## Mg2RhGa in Fm-3m
HSE results
calculated band gap E_g: 0.00 eV

## As2CuY in #129
r2SCAN+rVV10 results
calculated band gap E_g: 0.00 eV

## Be2Gd2MgO10Si2 in #14
HSE results
calculated band gap E_g: 6.66 eV

## CuNb5O20Sc4 in #13
HSE results
calculated band gap E_g: 2.22 eV

## Rb2Na4Ba6Sr3Te12 in P-3m1
vdW-DF-cx results
calculated band gap E_g: 1.88 eV

## GeO6Sn2 in #113
HSE results
calculated band gap E_g: 2.89 eV

## Ba16Hf8S35 in #1
HSE results
calculated band gap E_g: 0.65 eV

## BiCu2O2S2Tb in #99
HSE results
remark: 4f levels left out
calculated band gap E_g: 1.74 eV